Calculated properties

| compound | symmetry | theory | theoretical band gap [eV] |
|---|---|---|---|
| Ta4SiCN2 | Pmm2 | rMS-RPBEl | 0.0 |